Calculated properties

We ran r2SCAN+rVV10 on TiGeMoS4 in #2 and found that its mean atomic volume is 18.8 Å³ per atom.

We ran r2SCAN on the (331) surface plane of FrRbKAs in #216 (remark: perhaps lowered by a distortion) and found that its specific surface energy is 0.22 J m-2.

We ran r2SCAN on GeW2O6 in P21/c and found that its heat of formation is -1.98 eV per atom.

We ran r2SCAN on Pd3C2 in #166 and found that its mean atomic volume is 11.3 Å³ per atom.